Within DFT (PBE), Ba2NaReO6 (space group Fm-3m) (on the lattice of Ba2InReO6) is found to have a mean nearest-neighbour (NN) spacing of 2.138 Å and an average distance from the Na site to its 6 nearest neighbors of 2.271 Å.